Computed values

Within GGA-PBEsol, the Cl_S defect in AuCu2GaS4 (space group I-42m) (1/16 substitution) is found to have a density of states within about 0.4 eV of the Fermi energy of 0.532 states/eV per atom.
The Ag_Bi defect in MgBi2O6 (space group P4_2/mnm) (1/8 substitution) was studied in GGA-PBEsol, where its substitution energy E_sub equals 5.0 eV.
Within GGA-PBEsol, the (11-20) facet of Ti3Pt2NiSi3 (space group P3m1) (6.1 Å thick layer) is found to have a surface energy per unit area of 2.4 J m⁻².
Within r2SCAN+rVV10, the (001) surface of InGaTe3 (space group P21/c) (22.1 Å film) is found to have a surface energy per unit area of 0.4 J m⁻².
The (110) facet of Sr3YZn4 (space group P4/mmm) (5.3 Å thick layer) was studied in GGA-PBEsol (remark: doubtful), where its density of states within about 0.2 eV of the Fermi energy equals 0.822 states/eV per atom.
FePdNi2N (space group P4/mmm) was studied in GGA-PBEsol, where its lattice parameter a equals 3.757 Å and its unit-cell edge length c equals 3.782 Å.
Within r²SCAN, the (10-10) facet of Sc3Pt3CuGe2 (space group P-62m) (22.7 Å thick layer) is found to have an average nearest-neighbour interatomic distance of 2.572 Å, a vertical distance between the film's topmost and bottommost nuclei of 21.56 Å and a minimum distance between any two atoms of 2.505 Å.
Within SevenNet-0 (machine-learned potential), the (11-20) facet of Ag4Cu3Al (space group R3m) (5.6 Å thick layer) is found to have a surface energy per unit area of 1.0 J m⁻².
Mg4Zn3CdTe8 (space group C2) was studied in SCAN+rVV10, where its theoretical electronic band gap equals 2.1 eV.
Within r²SCAN, the (10-11) facet of V7Co6 (space group R-3m) (11.9 Å thick layer) is found to have an average nearest-neighbour interatomic distance of 2.353 Å, a vertical distance between the film's topmost and bottommost nuclei of 11.31 Å and a minimum distance between any two atoms of 2.275 Å.
Within HSE06, the neutral V_B defect in TaMnB4 (space group P6/mmm) (48-atom cell, μi = μi(pure element)) (remark: doubtful: it includes the strain energy of another functional's geometry) is found to have an energy of formation of 0.4 eV.
Within r²SCAN, Ti2Cu2Al11Ga (space group P1) (short dopant–dopant distance) (remark: doubtful: the cells may differ in a second way, such as a distortion that only some of them made, so their differences needn't come from the stated change) is found to have an E_int of the pair (< 0 for attraction) of -0.098 eV.
The (001) facet of Rb2TcBr2I4 (space group C2/m) (12.6 Å thick layer) was studied in r²SCAN, where its density of states within about 0.2 eV of the Fermi energy equals 1.375 states/eV per atom.
Within PET-OMAD-S (machine-learned potential), Hf6ZrTi2 (space group P6/mmm) is found to have a cell volume per atom of 21 Å³ per atom.
Within r²SCAN, the neutral H_i defect in LaCoNi (space group P-6m2) (24-atom cell, μi = μi(pure element)) (remark: doubtful: it includes the strain energy of another functional's geometry) is found to have an energy of formation of -0.4 eV.
Within vdW-DF-cx, the (001) facet of ZrTiC (space group C2/m) (10.8 Å thick layer) is found to have a density of states within about 0.2 eV of the Fermi energy of 0.939 states/eV per atom.
A (11-20)-oriented film of NiF3 (approximately 10 Å thick, with H on the outermost F sites) was studied in HSE03, where its magnetic moment per atom equals 0.2 Bohr magnetons per atom.
The neutral V_Sb defect in a sheet of SbTeCl (36-atom host supercell) was studied in LAK (remark: doubtful), where its electron affinity χ equals 4.9 eV.
Within GGA-PBEsol, the Cd_Nb defect in A15 Nb3Si (1/24 substitution) is found to have a substitution energy E_sub of 1.0 eV.
Within r2SCAN+rVV10, the Pd_Ni defect (next to 8 Al, 4 Ir, 1 Ni and 1 Pt) in IrPtNi2Al4 (space group Cm) (1/8 substitution) is found to have a substitution energy E_sub of -0.4 eV.
Mg14YSn (space group Amm2) was studied in LDA, where its density of states within about 0.4 eV of the Fermi energy equals 0.482 states/eV per atom.
Within r²SCAN, CaAuAl2 (space group Cmcm) is found to have a density of states within about 0.2 eV of the Fermi energy of 0.283 states/eV per atom.
The (100) facet of LaIr2SnSb (space group P4/nmm) (6.6 Å thick layer) was studied in GGA-PBEsol (remark: doubtful: the cell's symmetry or starting geometry may have kept it from a lower structure), where its surface energy per unit area equals 1.3 J m⁻².
Within r2SCAN+rVV10, the Co_Si defect in SrSi2-type BaSi2 (1/32 substitution) is found to have a total spin magnetic moment of the cell of 1 μ_B and a largest on-site spin moment of 1.190 μ_B.